First-principles data

* polar orthorhombic HfO2 (space group 29) with cation-site Sc at 6.25% and compensating O vacancies on 1.56% of the O sublattice, biaxially strained (-2%) (001) film, one Hf30Sc2O63 special quasi-random supercell, monodomain state, direction 1 the long axis and direction 3 the polar axis, with P measured from fluorite: GGA-PBEsol (remark: not checked against measurements) piezoelectric stress constant e33 -0.63 C/m2, piezoelectric stress constant e31 -0.70 C/m2, piezoelectric stress constant e32 -1.35 C/m2, piezoelectric stress constant e15 -0.01 C/m2, piezoelectric stress constant e24 0.79 C/m2
* gaseous Mo(O)Et, name: ethyloxomolybdenum: ωB97M-V//ωB97X-D3(BJ) (remark: a ground state's spin is unsure) molybdenum 5s content of the orbital containing the added electron in the relaxed negative ion 56 %, molybdenum 4d content of the orbital containing the added electron in the relaxed negative ion 34 %, fraction of the excess-electron orbital not spanned by the occupied free-atom shells at the anion equilibrium geometry 5 %, root-mean-square (RMS) radius of the orbital occupied by the extra electron in the geometry-optimized anion 2.1 Å
* amorphous Ga2O3, H atom (neighbours Ga at 1.61 Å (which has 3 O), Ga at 1.77 Å (5 O); nearest O at 2.33 and 2.56 Å) at an O vacancy holding one H (charge +1; as H on metal; the missing O was bonded to 3 Ga; nearest metals Ga at 1.7 Å, Ga at 1.9 Å, Ga at 2.1 Å, Ga at 3.3 Å and Ga at 3.4 Å): LAK on r²SCAN geometries (remark: such values missed their lab check, which had only other elements; a learned potential made the glass) C_Q (e²qQ/h) of ²H 0.085 MHz, η (EFG) 0.42
* the gas-phase reaction SnCl2(NHMe2) → SnCl2 + HNMe2: CCSD(T)//PBE0-D3(BJ) (remark: not checked against measurements) bond-breaking enthalpy at 298 K 113.7 kJ/mol
* Y-doped polar orthorhombic ZrO2 (Pca2₁) with Y on 12.5% of cation sites, compensating vacancies on 3.12% of O sites, and the dopants filling adjacent cation planes normal to b in turn, zero stress, Zr28Y4O62 supercell, single domain, axis 1 ∥ long axis, axis 3 ∥ P (fluorite reference): r2SCAN meta-GGA (remark: not checked against measurements; the polar phase is strongly distorted; functionals disagree widely) piezoelectric coefficient d33 0.2 pm/V, effective d33,f of a film clamped by its substrate, along c -0.91 pm/V
* Si2ON2 in Cmc2_1, B_O: HSE06 hybrid DFT d_min(B–O), q = +3 1.43 Å, Δr(B) from the lattice site, q = +3 2.16 Å, d_min(B–O), q = +1 1.46 Å, Δr(B) from the lattice site, q = +1 1.08 Å, d_min(B–Si), q = 0 1.91 Å, Δr(B) from the lattice site, q = 0 0.50 Å
* rock-salt MgO supercell with 1 of its 16 Mg atoms replaced by Ba, stress-free, space group Im-3m, pseudocubic axes a ≤ b ≤ c: r²SCAN+rVV10 (remark: this method missed its lab check) ω_soft (E ∥ a) 96 cm^-1, b-axis soft-mode frequency 96 cm^-1, soft-mode frequency ω_s in the c direction 96 cm^-1, relative weight of the soft mode in the phonon part of the permittivity (E ∥ a) 0.45, ratio of the soft-mode dielectric strength to the ionic permittivity along b 0.45, soft-mode dielectric strength normalised to the sum over all polar phonons (E ∥ c) 0.45
* amorphous InGaZnO4, H atom (neighbours Zn at 1.70 Å (which has 3 O), Zn at 1.99 Å (3 O), In at 2.07 Å (5 O); nearest O at 2.62 and 2.73 Å) at an O vacancy holding one H (charge +1; as H on metal; the missing O was bonded to 1 In and 3 Zn; nearest metals Zn at 1.8 Å, Zn at 2.0 Å, In at 2.2 Å, Zn at 2.6 Å and Ga at 3.3 Å): LAK on r²SCAN geometries (remark: such values missed their lab check, which had only other elements; a learned potential made the glass) C_Q (e²qQ/h) of ²H -0.038 MHz, η (EFG) 0.62
* Si in Fd-3m, ordered Ge-for-Si substitution (1 per 16 Si sites), charge-neutral Si15Ge cell with F-43m symmetry, under [111] uniaxial tensile stress, remaining stresses zero: GGA-PBEsol true stress at 1% elongation 1.73 GPa, true stress at 2.5% elongation 4.25 GPa, true stress at 5% elongation 8.24 GPa, true stress at 7.5% elongation 11.8 GPa, true stress at 10% elongation 14.9 GPa, true stress at 12.5% elongation 17.5 GPa
* clean Au(111), reaction MoCl5 → MoCl4* + Cl* (dissociative adsorption), slab model with a 1.16 nm² lateral cell: transition-state theory on r²SCAN+rVV10 (remark: this method missed its lab check on barriers) log10 k (s⁻¹) for barrier crossing from the adsorbed state, 100 °C 7.4, log10 k (s⁻¹) for barrier crossing from the adsorbed state, 200 °C 8.5, log10 k (s⁻¹) for barrier crossing from the adsorbed state, 300 °C 9.2, log10 k (s⁻¹) for barrier crossing from the adsorbed state, 400 °C 9.6
* P21/c ZrO2 co-doped with 6.25% Y and 6.25% Ga on the cation sublattice, charge-compensated by vacancies on 3.12% of O sites, cell and ions relaxed to zero stress, single Zr28Y2Ga2O62 SQS cell: r²SCAN+rVV10 effective coordination of Y atoms 6.7, average bond length of Y 2.266 Å, effective coordination of Zr atoms 6.5, average bond length of Zr 2.134 Å, effective coordination of Ga atoms 5.3, average bond length of Ga 1.974 Å
* gaseous FeS⁺, sextet, cation of: iron monosulfide: ωB97M-V//ωB97X-D3(BJ) (remark: the quartet is spin-contaminated, so the true gap may differ much; a ground state's spin is unsure) electronic energy of the quartet relative to the sextet 0.04 eV
* gaseous bis(tert-butyl)tellurium (Te(tBu)2), C atom (bonded to 3 H and C; one of 6 alike), isolated molecule: HSE06 ΔSCF on r²SCAN+rVV10 geometries (remark: its lab check passed, but lacked some of these elements) C 1s core-electron binding energy (CEBE) relative to vacuum after calibration to a single measured line 290.33 eV, carbon 1s core-electron binding energy shift (ΔCEBE) from C bonded to 4 H in gaseous CH4 -0.51 eV
* Al(CH3)BrCl(a) → Al(CH3)Br(a) + Cl(a) on the Al-terminated (110) face of Al3Ti: r²SCAN+rVV10//rev-vdW-DF2 (remark: this method puts whole depositions too far uphill) energy of reaction with all species adsorbed separately 0.21 eV
* amorphous Si3N4 with surface densities of 4.3 NH2 and 4.3 NH per nm², reaction Ru(dmbd)(CO)3 → Ru(dmbd)(CO)2* + CO (Ru(dmbd)(CO)3 = tricarbonyl(2,3-dimethylbutadiene)ruthenium) at a full inhibitor layer of butanal (bound by butanal → C4H8O*; 0.9 per nm²), 1.16 nm² supercell, gas pressure 10 Pa: transition-state theory on r²SCAN+rVV10 (remark: not checked against measurements; from a constrained structure, not a true saddle; its edge-sharing tetrahedra may be unusually reactive; one patch of a glass that a learned potential made; the constraint may raise the top; the slab has a lower form; the true top may be higher; with estimated vibrations) Arrhenius activation energy of the reaction from the adsorbed state at 250 °C 1.94 eV, log10(ν / s⁻¹) of the reaction out of the adsorbed state at 250 °C 14.2, log10 k_fwd (k_fwd in s⁻¹, adsorbed reactant) at 250 °C -4.5, log10 of the reactive sticking probability at 250 °C -17.0
* acid dissociation [Al(SO4)(H2O)5]⁺ ⇌ [Al(SO4)(OH)(H2O)4] + H⁺ in water, ligand, in any protonation state: sulfate: ωB97M-V/SMD//B3LYP-D4 with 12 explicit outer waters plus a DLPNO-CCSD(T) correction found without them (remark: the same calculation in ωB97M-V/SMD missed its lab check; the method's mean absolute error on like measurements is 1.9 log units) negative base-10 logarithm of the acid dissociation constant at 25 °C 6.3